Computed values

* BiMnS₅Sr₂ (No. 36): r²SCAN electron density of states mass 2.4 m_e, effective density of conduction states at 300 K 9.5e+19 per cm³, distance to the next conduction band of its spin 0.18 eV, hole mass 5.7 m_e, hole density of states mass 7.1 m_e, effective density of valence states at 300 K 4.7e+20 per cm³
* CdMgS₂ (No. 166): r²SCAN electron density of states mass 0.67 m_e, effective density of conduction states at 300 K 1.4e+19 per cm³, distance to the next conduction band 2.53 eV, hole mass 1.2 m_e, hole density of states mass 4.3 m_e, effective density of valence states at 300 K 2.3e+20 per cm³
* At₂Eu₂Se (No. 166): r2SCAN+rVV10 electron density of states mass 1.3 m_e, effective density of conduction states at 300 K 3.6e+19 per cm³, distance to the next conduction band of its spin 1.82 eV, distance to the conduction bottom of the other spin 0.54 eV, hole mass 5.2 m_e, hole density of states mass 4.6 m_e
* K₃PmSb₂Te₆ (No. 12): r2SCAN+rVV10 electron density of states mass 1.0 m_e, effective density of conduction states at 300 K 2.6e+19 per cm³, distance to the next conduction band 0.27 eV, hole mass 0.69 m_e, hole density of states mass 3.6 m_e, effective density of valence states at 300 K 1.7e+20 per cm³
* GaInS₂ (No. 15): r2SCAN+rVV10 electron density of states mass 0.36 m_e, effective density of conduction states at 300 K 5.3e+18 per cm³, distance to the next conduction band 2.17 eV, hole mass 0.56 m_e, hole density of states mass 0.95 m_e, effective density of valence states at 300 K 2.3e+19 per cm³
* B₂F₈NaRb (No. 166): r²SCAN electron density of states mass 0.59 m_e, effective density of conduction states at 300 K 1.1e+19 per cm³, distance to the next conduction band 3.06 eV, hole mass 15 m_e, hole density of states mass 25 m_e, effective density of valence states at 300 K 3.1e+21 per cm³
* I₆KPa (No. 12): r2SCAN+rVV10 electron density of states mass 29 m_e, effective density of conduction states at 300 K 4e+21 per cm³, distance to the next conduction band 0.12 eV, hole mass 1.3 m_e, hole mass within layers 2.1 m_e, hole density of states mass 1.5 m_e
* Gd₂O₆S (No. 15): r²SCAN electron density of states mass 35 m_e, effective density of conduction states at 300 K 5.2e+21 per cm³, distance to the next conduction band of its spin 0.00 eV, hole mass 2.9 m_e, hole density of states mass 13 m_e, effective density of valence states at 300 K 1.2e+21 per cm³
* Sr2GaTiS5 (Cmc21): r²SCAN electron density of states mass 13 m_e, effective density of conduction states at 300 K 1.2e+21 per cm³, distance to the next conduction band of its spin 0.21 eV, hole mass 14 m_e, hole density of states mass 16 m_e, effective density of valence states at 300 K 1.5e+21 per cm³
* CrF₆FeRb (No. 5): r2SCAN+U electron density of states mass 14 m_e, effective density of conduction states at 300 K 1.2e+21 per cm³, distance to the next conduction band of its spin 0.00 eV, distance to the conduction bottom of the other spin 0.78 eV, hole density of states mass 36 m_e, effective density of valence states at 300 K 5.4e+21 per cm³
* PbTe (No. 194): r2SCAN+rVV10 electron density of states mass 0.34 m_e, effective density of conduction states at 300 K 5e+18 per cm³, distance to the next conduction band 0.88 eV, hole mass 0.36 m_e, hole density of states mass 3.6 m_e, effective density of valence states at 300 K 1.7e+20 per cm³ [experimental value: PbTe (halite, Fm-3m): hole mass 0.14 m_e (density-of-states)]
* Li₂S₃Th (No. 12): r²SCAN electron density of states mass 1.1 m_e, effective density of conduction states at 300 K 3.1e+19 per cm³, distance to the next conduction band 0.33 eV, hole mass 1.3 m_e, hole density of states mass 2.7 m_e, effective density of valence states at 300 K 1.1e+20 per cm³